First-principles data

Task: estimate the DFT-PBEsol result for an isolated Ru adatom on W(110) whose top layer contains Mn at a fraction of 1/4 (remark: the added element's arrangement is assumed).
Answer: nearest-neighbour distance to W at the saddle point for the most facile hop 2.32 Å, transition-state height above the clean surface's topmost atom, for the lowest-barrier hop 1.84 Å, Bader charge at the saddle point of the lowest-barrier hop -0.52 e and size of the adatom's Hirshfeld spin moment at the activated state of the easiest hop 0.12 μB